Crystal	Space group	Theory	Volume [A^3/atom]
MoO8TiY2	I-4, tetragonal	CHGNet 0.3.0+D3(BJ) (machine-learned potential)	12